r2SCAN+rVV10 gives the Hf₃KSb₂ (001) surface [#123] a surface formation energy of 0.5 J/m^2.

r2SCAN meta-GGA gives the IrHf₂ (101) surface [#140] a surface formation energy of 2.0 J/m^2.